formula & space group & functional & calculated band gap at 300 K [eV] \\
\hline
Na2Te & Fm-3m & HSE06's gap, shifted by Allen-Heine-Cardona theory (PBEsol) and a learned potential's expansion (of a structure that only it relaxed) & 2.55 \\